At the transition-state theory on r²SCAN+rVV10 level, the reaction [C6H5N]H* + Hf(NMe2)4 → [C6H5N]Hf(NMe2)3* + HNMe2 (Hf(NMe2)4 = tetrakis(dimethylamido)hafnium) at a full inhibitor layer of aniline (bound by aniline + OH* → C6H6N* + H2O; 3.8 per nm²), less one molecule per cell, on amorphous RuO2 film on Ru(0001) bearing 3.8 OH/nm² (model of the native oxide on Ru) (1.57 nm² surface unit cell, gas-phase pressure of 10 Pa) (remark: not checked against measurements; its electronic state is in doubt; one patch of a glass that a learned potential made; with estimated vibrations) shows a k_B T² d ln k/dT for the reaction from the adsorbed state at 250 °C of 0.65 eV, a log10(A / s⁻¹) for the reaction from the adsorbed state at 250 °C of 10.0, a log k (base 10, k in s⁻¹) for the surface reaction from the adsorbed state at 250 °C of 3.8, a log10(k_−1/s⁻¹) for the reverse step at 250 °C of 1.5 and a log10 of the probability of reaction per gas-surface collision at 250 °C of -6.7. At the PBEsol (partly with r²SCAN force constants) + T-matrix and Boltzmann transport level, Fe on Ga's site in ZnInGaO4 (R3m) (ordered model, charge +1, 4 unpaired electrons, no free-carrier scattering, 1e20 defects/cm³, averaged over directions) (remark: the same calculation in r2SCAN missed its lab check on dopants that give free carriers; the defect's scattering is probably a little low; leaves out scattering by the defect's spin or reorientation; the change in the bonds probably reaches beyond the atoms calculated; the real, disordered material conducts heat much less well) shows a κ_L (300 K, boundary MFP 20 nm) of 5.25 W/mK, a κ_L (300 K, boundary MFP 100 nm) of 9.34 W/mK and a κ_L (300 K, boundary MFP 1000 nm) of 15.9 W/mK. At the r2SCAN level, titanium solute at the Σ9 (114)[1-10] coincidence-site-lattice symmetric tilt boundary in bcc molybdenum (substitutional at a Mo site 2.1 Å from the GB plane, one solute per 0.84 nm²) (remark: this method missed its lab check) shows an energy change on moving the solute from a substitutional site in bulk Mo to the segregation site of 0.21 eV. At the LC-ωPBE + transition-state theory with a kT/h prefactor level, a dangling bond of N3≡Ga• type near the Si3N4 interface with both polar faces of GaN (0.6 Å into the GaN from interface 1, the Ga face, (0001), of GaN against Si3N4, total charge 0, reaction: Ga• + H2 → Ga-H + H) (remark: one path at one site in one model; the released atom ends up bonded, not free; not checked against measurements) shows a decadic logarithm of the forward rate constant in 1/s, corrected for zero-point energy, at 125 °C of 6.7, a decadic logarithm of the forward rate constant in 1/s, corrected for zero-point energy, at 400 °C of 9.5, a log10 of the ZPE-corrected reverse rate constant in s⁻¹ at 125 °C of -1.3 and a log10 of the ZPE-corrected reverse rate constant in s⁻¹ at 400 °C of 4.7. At the r2SCAN level, the oxygen–nitrogen complex (O_As–N_As) in GaAs (q = +1) shows a Bader atomic charge at a single Ga site (distance to defect centre: 4.2 Å) of 0.83 e, a mean QTAIM charge q(As) of 2 atoms 5.1 Å from the centre of the defect of -0.67 e, a mean QTAIM charge q(As) of 2 atoms 5.4 Å from the centre of the defect of -0.68 e and a Bader atomic charge at a single As site (distance to defect centre: 5.9 Å) of -0.67 e. At the ωB97X-D3(BJ) level, gaseous Ta(NtBu)(NEtMe)3⁺ (doublet, cation of: (tert-butylimido)tris(ethylmethylamido)tantalum (TBTEMT)) shows a lowest Hirshfeld spin population on one ethylmethylamido ligand of 0.00 and a highest Hirshfeld spin population on one ethylmethylamido ligand of 0.79. According to CCSD(T)//PBE0-D3(BJ), the gas-phase reaction ZnCl(OEt) → Zn(OEt) + Cl has a bond-breaking enthalpy at 298 K of 439.8 kJ/mol. According to r²SCAN+rVV10, a substrate-free film of 6 cation layers cut parallel to (110) from crystalline TiO2 of the α-PbO2 structure type (Pbcn) (indexing cell: 4.5 × 5.5 × 4.9 Å, adsorbates: none) (remark: not checked against measurements; the k-mesh can miss a band edge) has an IP (average of both sides) of 7.50 eV, an electron affinity averaged over both surfaces of 4.46 eV and a theoretical VBM–CBM gap (counting any surface states) of 3.05 eV. At the transition-state theory on RPBE//r²SCAN+rVV10 level, the reaction O-HfCl3* + glycol → O-HfCl2(OCH2CH2OH)* + HCl (co-reactant's ligand exchange; following O-H* + HfCl4 → O-HfCl3* + HCl; the grafted Hf is bonded to one O and one OH of the surface) on α-cristobalite SiO2(101) with 4.9 single Si-OH groups per nm² (in-plane supercell area 1.63 nm²) (remark: r2SCAN+rVV10 missed its lab check on barriers; a lower path may exist; the products lie above the transition state) shows a log10(rate/s⁻¹) per free site from the gas at 1 Torr, 300 °C of -1.6, a log10(rate/s⁻¹) per free site from the gas at 1 Torr, 400 °C of -1.5, a log10 of the surface reaction rate constant in s⁻¹, starting from the adsorbed state, at 100 °C of 5.1, a log10 of the surface reaction rate constant in s⁻¹, starting from the adsorbed state, at 200 °C of 6.6, a log10 of the surface reaction rate constant in s⁻¹, starting from the adsorbed state, at 300 °C of 7.6 and a log10 of the surface reaction rate constant in s⁻¹, starting from the adsorbed state, at 400 °C of 8.3. At the RPBE + defect scattering theory level, a silver interstitial in CoSi2 (Fm-3m) (remark: not checked against measurements) shows a residual resistivity per atomic percent in the dilute limit of 9.07 μΩ cm per at.%. At the RPBE//rev-vdW-DF2 level, CH3Cl(a) → CH3(a) + Cl(a) on Al3Sc(111)-Al/Sc (remark: not checked against measurements) shows a reaction energy with each species adsorbed separately of -1.44 eV. At the HSE06 (partly with r²SCAN force constants) + T-matrix and Boltzmann transport level, Pd on Si's site in 4H-SiC (P63mc) (4H polytype, hexagonal (h) Si site, charge -1, 3 unpaired electrons, no free-carrier scattering, 1e20 defects/cm³) (remark: the same calculation in r2SCAN missed its lab check on dopants that give free carriers; the defect's scattering is probably a little low; leaves out scattering by the defect's spin or reorientation; from a small supercell, whose images affect the defect strongly) shows an average inverse phonon lifetime due to defects at 2 THz of 1.2 ns⁻¹, an average inverse phonon lifetime due to defects at 3 THz of 19 ns⁻¹, an average inverse phonon lifetime due to defects at 4 THz of 690 ns⁻¹, an average inverse phonon lifetime due to defects at 6 THz of 62 ns⁻¹, an average inverse phonon lifetime due to defects at 8 THz of 72 ns⁻¹ and an average inverse phonon lifetime due to defects at 12 THz of 98 ns⁻¹. At the HSE06 level, a rhodium dopant on a silicon site in beta-Si3N4 (P6_3/m) (remark: less sure for a partly filled d or f shell; the host's gap may be too narrow) shows a (2-/4-) CTL above the VBM of 4.69 eV and a (2-/4-) CTL below the CBM of 1.07 eV. According to r²SCAN+rVV10, the etch step (*Ge)(*Si)(*SiF)SiF + HF(g) → (*Ge)(*SiF)SiF2 + *SiH (HF breaking the Si-Si back bond; Ge in place of one of the site's Si neighbours) on Si(100)-(2×1):F with one F per dimer atom (A_cell = 1.18 nm²) has a zero-point energy correction to the barrier relative to the adsorbed reactant of -0.09 eV, a ZPE correction to the transition-state energy relative to the separated reactants of -0.04 eV, a zero-point contribution to the adsorption energy of the reactant of 0.05 eV and a ZPE correction to the reaction energy (separated reactants → product) of 0.02 eV. At the r²SCAN+rVV10 level, wurtzite AlN with Hf on 6.25% of the cation sites and compensating vacancies on 2.08% of the cation sites ((0001) film at +3% biaxial strain, one quasi-random Al44Hf3N48 cell, single domain) (remark: not checked against measurements) shows a C11 of 323 GPa, a C12 of 102 GPa, a C13 of 108 GPa, a C33 of 232 GPa and a C44 of 124 GPa. At the HSE06 level, substrate-free 1L-GaTe with one adsorbed O atom (remark: the same atoms are lower as another defect; not checked against measurements) shows a binding energy of the free neutral atom to the sheet (positive if bound) of 3.26 eV. According to PBEsol + non-self-consistent spin-orbit coupling on rescaled r²SCAN geometries, PtSi (Pnma) (remark: not checked against measurements) has a bulk ballistic G/A along [001] (T = 300 K) of 0.390 ×10¹⁵ S/m². According to scalar-relativistic ωB97M-V, a pair of neutral Mg and Ru atoms in vacuum (lowest state found, referenced to the free atoms) (remark: not checked against measurements) has an interaction energy ΔE_int at 0.2 Å of 9739.3 eV, an interaction energy ΔE_int at 0.25 Å of 5977.9 eV, an interaction energy ΔE_int at 0.3 Å of 3900.5 eV, an interaction energy ΔE_int at 0.35 Å of 2690.9 eV, an interaction energy ΔE_int at 0.4 Å of 1936.0 eV and an interaction energy ΔE_int at 0.45 Å of 1409.4 eV. At the RPBE//rev-vdW-DF2 level, the reaction Ti(CH3CH(CH2)CH3)(CH3)Cl2* + H* → Ti(CH3)Cl2* + CH3CH(CH3)CH3* on Al-terminated Al3Ti(110) shows a barrier height from the separately adsorbed reactants of 0.59 eV. At the r2SCAN level, interstitial Zn in amorphous Si4O5N2 (averaged over the lowest-energy site in each cell) (remark: not checked against measurements; a learned potential made the glass; charge or spin leaves the guest in some cells) shows a (2+/1+) CTL above the VBM of 1.30 eV and a (1+/0) CTL above the VBM of 1.67 eV. According to r2SCAN, Al SIA diffusion along the Σ3(111)[1-10] STGB of CsCl-type RuAl (remark: not checked against measurements; the defect's lowest form includes an antisite, and might come apart; a path might leave an antisite behind) has a migration barrier along the easiest direction, referenced to bulk of 1.37 eV and a migration barrier in the easiest direction minus the bulk's, plus the segregation energy of -2.54 eV. According to PBEsol ΔSCF on r²SCAN+rVV10 geometries, a C atom (bonded to 3 C and Ru; one of 2 alike) of intact adsorbed tricarbonyl(2,3-dimethylbutadiene)ruthenium on clean Ru(0001) (0.99 nm⁻² coverage) (remark: not checked against measurements; at best metastable, as a reacted form is lower; a charge-transfer final state, so the main line may lie higher) has a core-level C 1s binding-energy shift (relative to C bonded to 3 C and Ru in gaseous Ru(dmbd)(CO)3, after adding the adsorbate-free surface's work function) of -1.05 eV. At the B2GP-PLYP-D3(BJ)//ωB97X-D3(BJ) level, the gas-phase electron-impact reaction e + Ga(OSiH3) → Ga + SiH3O⁺ + 2e with rearrangement of the cation (remark: not checked against measurements) shows a thermodynamic energy threshold E_thr at 0 K of 11.26 eV. At the r2SCAN level, a tin dopant on a hafnium site in monoclinic HfO2 (charge -2, atom: O with 3 Hf at 2.10 to 2.16 Å and 1 Sn at 2.60 Å, 2.6 Å from the defect) shows a QTAIM atomic charge of O in the ground state of -1.34 e and a change in O Bader charge relative to the perfect crystal of 0.01 e.